Fe_Mn in monoclinic Na2MnGeO4 (space group Pc, #7) (1 of 4 replaced) was studied in DD-r2SCANH, where its theoretical highest occupied to lowest unoccupied eigenvalue gap equals 3.114 eV, its total magnetization of the cell equals 19 μB and its largest on-site spin moment equals 4.299 μB.

Within SCAN0, V_O (q = 0) (4-fold site) in monoclinic AgPd2AuO4 (space group P2/m, #10) (24-atom simulation cell) is found to have a theoretical highest occupied to lowest unoccupied eigenvalue gap of 0.789 eV.

V_Se (q = 0) (site 7 of 8) in trigonal TiSn2PtSe8 (space group P3m1, #156) (36-atom simulation cell) was studied in BEEF-vdW, where its theoretical highest occupied to lowest unoccupied eigenvalue gap equals 0.000 eV.

Within OFR2, Te_Sb in hexagonal BaCuSb (space group P63/mmc, #194) (1 of 8 replaced) is found to have a theoretical highest occupied to lowest unoccupied eigenvalue gap of 0.000 eV.

As substituting for Sb (site 2 of 6) in In3Ga5Sb8 (space group Pmm2) (1 in 16) was studied in DFT (r2SCAN), where its theoretical highest occupied to lowest unoccupied eigenvalue gap equals 0.097 eV.

Within hybrid DFT (HSE06), Si_As in monoclinic SrAsH (space group P21/m, #11) (1 of 16 replaced) is found to have a theoretical highest occupied to lowest unoccupied eigenvalue gap of 0.553 eV, a total magnetization of the cell of 1 μB and a largest on-site spin moment of 0.206 μB.

Cr_Zr in cubic perovskite barium zirconate (1 of 8 replaced) was studied in hybrid DFT (HSE06), where its theoretical highest occupied to lowest unoccupied eigenvalue gap equals 2.068 eV, its total magnetization of the cell equals 2 μB and its largest on-site spin moment equals 2.028 μB.

Within DFT (PBEsol), Zn substituting for Ga (site 2 of 5) in Ga5Al2Sb7 (space group Cm) (1 in 15) is found to have a theoretical highest occupied to lowest unoccupied eigenvalue gap of 0.000 eV.

Within hybrid DFT (HSE06), Se_Sb (q = 0) (5-fold site) in triclinic KSb2Se4 (space group P-1, #2) (28-atom simulation cell) is found to have a theoretical highest occupied to lowest unoccupied eigenvalue gap of 0.664 eV, a total magnetization of the cell of 1 μB and a largest on-site spin moment of 0.322 μB.

Within vdW-DF, W_Te in trigonal InSiTe3 (space group P-31m, #162) (1 of 18 replaced) (remark: doubtful: the moment doesn't fit the electron count, so bands are partly filled on this k-mesh) is found to have a theoretical highest occupied to lowest unoccupied eigenvalue gap of 0.000 eV.

Within hybrid DFT (HSE06), W_V in tetragonal K3VO8 (space group I-42m, #121) (1 of 4 replaced) is found to have a theoretical highest occupied to lowest unoccupied eigenvalue gap of 0.980 eV, a total magnetization of the cell of 1 μB and a largest on-site spin moment of 0.913 μB.

A neutral Br vacancy in Fr2PoCl4Br2 (space group I4/mmm) (36-atom cell) was studied in hybrid DFT (HSE06), where its theoretical highest occupied to lowest unoccupied eigenvalue gap equals 1.588 eV, its total magnetization of the cell equals 1 μB and its largest on-site spin moment equals 0.342 μB.

Within DFT-LDA, Mg_Sn in kesterite CZTSe (space group I-4, #82) (1 of 5 replaced) is found to have a theoretical highest occupied to lowest unoccupied eigenvalue gap of 0.000 eV.

Within AM05, Pd_Zn in monoclinic zinc tungstate (1 of 4 replaced) is found to have a theoretical highest occupied to lowest unoccupied eigenvalue gap of 0.094 eV.

Zn_Cu in orthorhombic MgCu2SnSe4 (space group Pmn21, #31) (1 of 8 replaced) was studied in hybrid DFT (HSE06), where its theoretical highest occupied to lowest unoccupied eigenvalue gap equals 0.000 eV.

Within DFT (PBEsol), a neutral Zr vacancy in ZrTiSi2Se2 (space group P4mm) (48-atom cell) is found to have a theoretical highest occupied to lowest unoccupied eigenvalue gap of 0.000 eV.

Within DD-PBE0, V_F (q = 0) in tetragonal Rb2SiH5F (space group I4mm, #107) (36-atom simulation cell) is found to have a theoretical highest occupied to lowest unoccupied eigenvalue gap of 2.673 eV, a total magnetization of the cell of 1 μB and a largest on-site spin moment of 0.106 μB.

V_Sc (q = 0) (site 1 of 2) in rhombohedral ScAlN2 (space group R3m, #160) (32-atom simulation cell) was studied in DD-r2SCANH, where its theoretical highest occupied to lowest unoccupied eigenvalue gap equals 1.580 eV, its total magnetization of the cell equals 3 μB and its largest on-site spin moment equals 0.700 μB.

Within hybrid DFT (HSE06), a neutral Ge vacancy (site 1 of 2) in GeSi3 (space group P-4m2) (48-atom cell) (remark: doubtful: a label or description may not fit the structure that was computed) is found to have a theoretical highest occupied to lowest unoccupied eigenvalue gap of 0.000 eV.

Within AM05, I_Po in hexagonal FrYPo2 (space group P63/mmc, #194) (25% I-doped) is found to have a theoretical highest occupied to lowest unoccupied eigenvalue gap of 0.000 eV.

Ba_Ca (next to 4 As and 6 Pt) in orthorhombic CaPtAs (space group Pmc21, #26) (1 of 8 replaced) was studied in DFT-LDA, where its theoretical highest occupied to lowest unoccupied eigenvalue gap equals 0.000 eV.

Within DSH, Pb_Nb in layered lithium niobite (1 of 8 replaced) is found to have a theoretical highest occupied to lowest unoccupied eigenvalue gap of 0.000 eV, a total magnetization of the cell of 1 μB and a largest on-site spin moment of 0.089 μB.

Within hybrid DFT (HSE06), monoclinic YMg7C8N16 (space group C2/m, #12) (intermediate pair) is found to have a theoretical highest occupied to lowest unoccupied eigenvalue gap of 2.369 eV.

Within GW (G₀W₀@r2SCAN), V_Se (q = 0) (next to 3 Ba, 2 Pb and 1 Sr) in monoclinic Ba2SrPbSe4 (space group P2/m, #10) (32-atom simulation cell) is found to have a theoretical highest occupied to lowest unoccupied eigenvalue gap of 1.943 eV.

Within hybrid DFT (HSE06), a neutral Al-on-As antisite (next to 1 Al and 3 B) in GaAl2BAs4 (space group R3m) (32-atom cell) (remark: doubtful: the moment doesn't fit the electron count, so bands are partly filled on this k-mesh) is found to have a theoretical highest occupied to lowest unoccupied eigenvalue gap of 0.000 eV, a total magnetization of the cell of 1 μB and a largest on-site spin moment of 0.165 μB.

Pd substituting for Ni in wolframite-type NiMoO4 (space group P2/c) (1 in 4) was studied in DFT (PBEsol) (remark: doubtful: the moment doesn't fit the electron count, so bands are partly filled on this k-mesh), where its theoretical highest occupied to lowest unoccupied eigenvalue gap equals 0.000 eV.

Within hybrid DFT (HSE06), tetragonal HfTiB4 (space group I-4m2, #119) is found to have a theoretical highest occupied to lowest unoccupied eigenvalue gap of 0.000 eV.

Ga_Hg (site 1 of 3) in monoclinic CdHgTe2 (space group Pm, #6) (1 of 6 replaced) was studied in r2SCAN+SOC, where its theoretical highest occupied to lowest unoccupied eigenvalue gap equals 0.000 eV.

Within DFT-LDA, Ge_In in orthorhombic In2Ga2PAs3 (space group Cmm2, #35) (1 of 8 replaced) is found to have a theoretical highest occupied to lowest unoccupied eigenvalue gap of 0.000 eV.

Within DFT (PBEsol), Co_Al in monoclinic AgCdAlTe3 (space group Cm, #8) (1 of 6 replaced) (remark: doubtful: the moment doesn't fit the electron count, so bands are partly filled on this k-mesh) is found to have a theoretical highest occupied to lowest unoccupied eigenvalue gap of 0.000 eV.

Mo_Ga in gallium phosphide (1 of 16 replaced) was studied in DFT (PBEsol), where its theoretical highest occupied to lowest unoccupied eigenvalue gap equals 0.000 eV.

Within hybrid DFT (HSE06), monoclinic Ba9LaAu4Bi2 (space group C2/m, #12) (intermediate pair) is found to have a theoretical highest occupied to lowest unoccupied eigenvalue gap of 0.000 eV.